Q: What does rigid-ion Morse (force field) give for MgZnO2 (space group P4/nmm) (2 + 2 superlattice)?
A: The atomic volume is 9.3 Å^3/atom.